Simulation summary

Task: estimate the HSE03 result for ZrSe (I4_1md, #109) (remark: doubtful: the gap is so narrow that the bands may be crossed or inverted).
Answer: computed band-gap energy 0.1 eV

Q: What does HSE give for the TaNbNi (100) surface (Fddd, #70) (5.0 Å slab)?
A: The computed band-gap energy is 0.0 eV.

Task: estimate the HSE result for V8Ru (I4/mmm, #139).
Answer: computed band-gap energy 0.0 eV

Task: estimate the HISS+SOC result for the MgHfZrZn (110) surface (P4mm, #99) (8.7 Å slab).
Answer: computed band-gap energy 0.0 eV

Q: What does HSE12s give for the (0001) surface of RhZn2Ga (P63/mmc) (4.0 Å film)?
A: The computed band-gap energy is 0.0 eV.

Task: estimate the HSE result for the LaRh6In5 (010) surface (Cmmm, #65) (13.6 Å slab).
Answer: computed band-gap energy 0.0 eV

Task: estimate the HSE result for MgPt5Al2 (I4/mmm, #139).
Answer: computed band-gap energy 0.0 eV

Q: What does GGA-PBEsol give for the RuAl8 (110) surface (I4/mmm, #139) (11.9 Å slab)?
A: The computed band-gap energy is 0.0 eV.

Task: estimate the HISS result for Hf6PdSb (Pm-3).
Answer: computed band-gap energy 0.0 eV

Q: What does HSE give for the Ge2Si3 (001) surface (C2/c, #15) (H-terminated 6.2 Å slab)?
A: The computed band-gap energy is 2.7 eV.

Task: estimate the HISS result for CoCuInBi (Pmc2_1, #26).
Answer: computed band-gap energy 0.0 eV

Task: estimate the HSE result for ErCoC (P42/mmc).
Answer: computed band-gap energy 0.0 eV

Task: estimate the HSE12 result for a (11-20)-oriented slab of Pt2NiAg (approx. thickness 8 Å, Cu instead of the outermost Ag).
Answer: computed band-gap energy 0.0 eV

Q: What does HISS+SOC give for the KHBr2 (100) surface (I4/mcm, #140) (7.3 Å slab)?
A: The computed band-gap energy is 6.2 eV.

Q: What does HSE give for the LaPtAuAl2 (100) surface (P4/nmm, #129) (8.7 Å slab)?
A: The computed band-gap energy is 0.0 eV.

Task: estimate the GGA-PBEsol result for Sc6AlGaO (F-43m, #216).
Answer: computed band-gap energy 0.0 eV

Task: estimate the GGA-PBEsol result for the K2MnI5 (100) surface (I4mm, #107) (4.2 Å slab).
Answer: computed band-gap energy 0.5 eV

Q: What does B1WC give for BaSrSI2 (P1, #1)?
A: The computed band-gap energy is 3.8 eV.

Q: What does r2SCAN+rVV10 give for the Hf3NbN4 (11-20) surface (R-3m, #166) (7.9 Å slab)?
A: The computed band-gap energy is 0.0 eV.

Task: estimate the rev-vdW-DF2 result for the HfZrTa2Si2 (100) surface (I4mm, #107) (9.5 Å slab).
Answer: computed band-gap energy 0.0 eV

Task: estimate the LDA result for a (010)-oriented slab of cesium selenide (Cs2Se) (approx. thickness 10 Å, Tl instead of the outermost Cs).
Answer: computed band-gap energy 1.8 eV

Task: estimate the r2SCAN+rVV10 result for BaO4 (C2/c).
Answer: computed band-gap energy 0.0 eV

Task: estimate the HSE result for Ti13Ni2 (P-1, #2).
Answer: computed band-gap energy 0.0 eV

Task: estimate the r2SCAN+rVV10 result for the (110) facet of cobalt chromate (CoCrO4) (Cmcm, #63) (13.4 Å slab).
Answer: computed band-gap energy 0.9 eV

Q: What does GGA-PBEsol give for In2AlN2As (Imm2, #44)?
A: The computed band-gap energy is 0.0 eV.

Task: estimate the r2SCAN+rVV10 result for the Mg2Rh (110) surface (Cmcm, #63) (12.4 Å slab).
Answer: computed band-gap energy 0.0 eV

Task: estimate the GGA-PBEsol result for the (100) surface of Cs2BaI4 (C2/m) (13.4 Å film).
Answer: computed band-gap energy 3.6 eV

Task: estimate the r²SCAN result for the (110) surface of Hf5MoRu4 (P4/mmm) (9.1 Å film).
Answer: computed band-gap energy 0.0 eV

Q: What does HISS+SOC give for the SrPt2InSb (010) surface (P2_1/m, #11) (9.0 Å slab)?
A: The computed band-gap energy is 0.0 eV.

Q: What does HSE give for the Ca2Zn3Al (010) surface (Cm, #8) (4.5 Å slab)?
A: The computed band-gap energy is 0.0 eV.

Task: estimate the HSE12s result for the Zr2O (001) surface (P4_2/mnm, #136) (4.9 Å slab).
Answer: computed band-gap energy 0.0 eV

Q: What does HSE give for TaAu2Cu (P4/mmm, #123)?
A: The computed band-gap energy is 0.0 eV.